DFT results

r²SCAN gives CaMg9Ga3 (C2/m) an elastic constant (C46) of -0.6 GPa.

r2SCAN with spin–orbit coupling gives CsAgZnSe2 (Cmme) a valence spin splitting of 0.00 meV, a valence spin splitting coefficient α of 0.00 eV Å, a conduction spin splitting of 0.00 meV and a conduction spin splitting coefficient α of 0.00 eV Å.